Simulation summary

BaDy2CuO5 (No. 62); r²SCAN+U; net moment of the non-4f electrons: 0.00 μB per formula unit
HoFeO3 (Pnma); r²SCAN+U; net moment of the non-4f electrons: 0.00 μB per formula unit
Cs3PmU2S6 (C2/m); r²SCAN+rVV10 (remark: 4f levels left out); net moment of the non-4f electrons: 6 μB per formula unit; magnetization μ₀M without 4f moments: 0.19 T; degree of spin polarisation at the Fermi energy in per cent (4f moments omitted): 96
Nd5Co2O12 (No. 1); r²SCAN+U; net moment of the non-4f electrons: 0.00 μB per formula unit
double perovskite Ba2TbOsO6; r2SCAN; net moment of the non-4f electrons: 0.00 μB per formula unit
cubic Laves phase DyMn2; r2SCAN; net moment of the non-4f electrons: 0.00 μB per formula unit
PrMn2Ge2 (No. 139); r2SCAN; net moment of the non-4f electrons: 0.00 μB per formula unit
Dy4FeGa12 (No. 229); r2SCAN; net moment of the non-4f electrons: 1.89 μB per formula unit; magnetization μ₀M without 4f moments: 0.071 T; degree of spin polarisation at the Fermi energy in per cent (4f moments omitted): -37